Simulation summary

Task: estimate the GGA-PBEsol result for SrPbNb2O6 (P4/mmm).
Answer: mean density of states in a window of roughly ±0.2 eV centred on E_F 0.313 states/eV per atom

Q: What does GGA-PBEsol give for intermetallic BaCd4La (F-43m, No. 216) (ε_[001] = -1.5%, uniaxial)?
A: The mean density of states in a window of roughly ±0.2 eV centred on E_F is 0.681 states/eV per atom, the E_strained − E_unstrained is 1.358 meV per atom and the uniaxial stress (+ tensile, − compressive) is -0.965 GPa.

Task: estimate the GGA-PBE result for Fe7Co (P2/m) (+1.6% biaxial strain in the (100) plane).
Answer: mean density of states in a window of roughly ±0.2 eV centred on E_F 0.746 states/eV per atom, electron spin polarization in an energy window around E_F 22.42 %, largest local spin magnetic moment μ_spin 2.488 Bohr magnetons and ⟨σ_∥⟩ (tension positive) 5.369 GPa

Task: estimate the GGA-PBEsol result for NaAuH2O2 (Pm, No. 6) (at p = 4 GPa).
Answer: mean density of states in a window of roughly ±0.2 eV centred on E_F 0.116 states/eV per atom